First-principles data

Q: What does B3LYP-D4/C-PCM give for the third transition state in the aqueous cleavage of the Si-Si bond of Si(SiH3)2(OH)-SiH3 (a cluster model of silicon) by HF2⁻ (1 further explicit water, etchant at 1 mol/L, associative path; at this point: H transfer)?
A: The Si-Si distance (bond to the leaving group) is 4.023 Å and the magnitude of the imaginary frequency is 294 cm-1.